## SrSnS3 (Pnma), point defect Bi_Sn, substitution level 1/8
hybrid DFT (HSE06) results
remark: doubtful
cell spin magnetic moment: 1 μ_B

## Ga5PAs4 (R3m), Fe substituting for Ga (site 3 of 5), 1 in 15
DFT-PBE results
remark: doubtful: the moment doesn't fit the electron count, so bands are partly filled on this k-mesh
cell spin magnetic moment: 3.938 μ_B
largest atomic spin magnetic moment: 2.894 μ_B

## Al2SbAs (P-4m2), point defect Te_As, substitution level 1/8
DFT-PBE results
remark: doubtful
cell spin magnetic moment: 0.411 μ_B
largest atomic spin magnetic moment: 0.006 μ_B

## calcite-type InBO3 (R-3c), N substituting for O, 4.17% N
DFT-PBEsol results
cell spin magnetic moment: 1 μ_B
largest atomic spin magnetic moment: 0.543 μ_B

## Sn3GeO8 (Pmm2), point defect v_Sn^{×} (site 6 of 6), supercell of 24 atoms
DFT-PBE results
cell spin magnetic moment: 4 μ_B
largest atomic spin magnetic moment: 0.623 μ_B

## Zr3N4 (I4_1/amd), point defect v_Zr^{×} (6-fold site), supercell of 28 atoms
DFT-PBE results
cell spin magnetic moment: 1.979 μ_B
largest atomic spin magnetic moment: 0.272 μ_B

## beta-Si3N4 (P6_3/m), point defect C_N (site 1 of 2), with 12.5% carbon
DFT (r2SCAN) results
remark: doubtful
cell spin magnetic moment: 0.111 μ_B
largest atomic spin magnetic moment: 0.032 μ_B

## Mo2S3Se (P-6m2), point defect Mo_Se^{×}, supercell of 36 atoms
rev-vdW-DF2 results
remark: doubtful: the moment doesn't fit the electron count, so bands are partly filled on this k-mesh
cell spin magnetic moment: 1.876 μ_B
largest atomic spin magnetic moment: 1.423 μ_B

## Hf3ZrO8 (P-4m2), Bi substituting for Hf (site 1 of 2), 16.7% Bi
mBJ results
remark: doubtful
cell spin magnetic moment: 0.375 μ_B
largest atomic spin magnetic moment: 0.085 μ_B

## Ba2ZrTiO6 (Fm-3m), point defect v_Ba^{×}, supercell of 30 atoms
DFT-PBEsol results
remark: doubtful: the moment doesn't fit the electron count, so bands are partly filled on this k-mesh
cell spin magnetic moment: 1.336 μ_B
largest atomic spin magnetic moment: 0.147 μ_B

## BaSrHf2O6 (Imm2), point defect F_O (site 2 of 3), with 16.7% fluorine
DFT-PBEsol results
remark: doubtful
cell spin magnetic moment: 0.144 μ_B
largest atomic spin magnetic moment: 0.021 μ_B

## NaCl-type SrS, point defect Cl_S, substitution level 1/16
vdW-DF-C09 results
remark: doubtful
cell spin magnetic moment: 0.040 μ_B
largest atomic spin magnetic moment: 0.003 μ_B

## Al2AsP (P-4m2), point defect v_As^{×}, supercell of 32 atoms
LAK results
cell spin magnetic moment: 1 μ_B
largest atomic spin magnetic moment: 0.050 μ_B

## GeSi3O8 (Cmmm), point defect N_O (site 1 of 3), substitution level 1/16
rVV10 results
cell spin magnetic moment: 1 μ_B
largest atomic spin magnetic moment: 0.543 μ_B

## ScAl3N4 (Pmm2), point defect Si_Al (site 1 of 2), with 16.7% silicon
revTPSS results
remark: doubtful
cell spin magnetic moment: 0.001 μ_B
largest atomic spin magnetic moment: 0.000 μ_B

## Ti2SiGeO8 (Immm), point defect Ta_Ti, substitution level 1/6
DFT-PBEsol results
remark: doubtful
cell spin magnetic moment: 0.434 μ_B
largest atomic spin magnetic moment: 0.088 μ_B

## Li4PbSe2I2 (P4/mmm), point defect Pb_Se^{×}, supercell of 36 atoms
PBE+D3 results
cell spin magnetic moment: 2 μ_B
largest atomic spin magnetic moment: 1.107 μ_B

## Pb2HfTiO6 (I4mm), point defect Bi_Pb, with 12.5% bismuth
optB86b-vdW results
remark: doubtful: the moment doesn't fit the electron count, so bands are partly filled on this k-mesh
cell spin magnetic moment: 0.703 μ_B
largest atomic spin magnetic moment: 0.269 μ_B

## ScBiO3 (R3c), point defect Sn_Sc, substitution level 1/6
DFT-PBE results
cell spin magnetic moment: 1 μ_B
largest atomic spin magnetic moment: 0.273 μ_B

## HgS (P6_3mc), point defect v_Hg^{×} (site 3 of 3), supercell of 36 atoms
DFT-PBE results
remark: doubtful
cell spin magnetic moment: 0.491 μ_B
largest atomic spin magnetic moment: 0.039 μ_B

## Ruddlesden-Popper Sr2MnO4, point defect Fe_Mn, substitution level 1/4
DFT (LDA) results
remark: doubtful: the moment doesn't fit the electron count, so bands are partly filled on this k-mesh
cell spin magnetic moment: 0.778 μ_B
largest atomic spin magnetic moment: 2.143 μ_B

## Sc5InN6 (Cmmm), point defect Ge_N (site 3 of 4), substitution level 1/12
DFT-PBE results
remark: doubtful
cell spin magnetic moment: 0.334 μ_B
largest atomic spin magnetic moment: 0.086 μ_B

## Si2C3 (I-4m2), point defect B_C (site 4 of 4), with 16.7% boron
PBE+D3 results
remark: doubtful
cell spin magnetic moment: 0.077 μ_B
largest atomic spin magnetic moment: 0.028 μ_B

## GaAlN2 (P3m1), neutral Ga interstitial, 36-atom cell
mBJ results
cell spin magnetic moment: 0.927 μ_B
largest atomic spin magnetic moment: 0.173 μ_B

## AlBN2 (R3m), neutral N vacancy (next to 1 B), 28-atom cell
DFT (r2SCAN) results
cell spin magnetic moment: 0.999 μ_B
largest atomic spin magnetic moment: 0.231 μ_B

## Ge2CO2 (I-4m2), point defect v_Ge^{×}, supercell of 25 atoms
PBE+D3(BJ) results
cell spin magnetic moment: 2 μ_B
largest atomic spin magnetic moment: 0.582 μ_B

## CdMgSSe (P3m1), point defect Ag_Cd, substitution level 1/9
rSCAN results
remark: doubtful
cell spin magnetic moment: 1 μ_B
largest atomic spin magnetic moment: 0.173 μ_B

## GeSi2N4 (Pm), point defect C_N (site 2 of 8), with 6.25% carbon
LAK results
cell spin magnetic moment: 1 μ_B
largest atomic spin magnetic moment: 0.409 μ_B

## Li2TaNbO6 (R3), point defect v_Li^{×} (site 1 of 2), supercell of 40 atoms
DFT-PBE results
cell spin magnetic moment: 1 μ_B
largest atomic spin magnetic moment: 0.059 μ_B

## AlIn2GaO6 (P-6m2), point defect v_In^{×}, supercell of 40 atoms
DFT-PBE results
cell spin magnetic moment: 3 μ_B
largest atomic spin magnetic moment: 0.324 μ_B

## Y2Si2O7 (P2_1/m), point defect Al_Si (site 2 of 2), substitution level 1/8
mBJ results
cell spin magnetic moment: 1 μ_B
largest atomic spin magnetic moment: 0.416 μ_B

## ZnTiO3 (Pna2_1), point defect Al_Ti, substitution level 1/8
PBE+U results
cell spin magnetic moment: 0.921 μ_B
largest atomic spin magnetic moment: 0.156 μ_B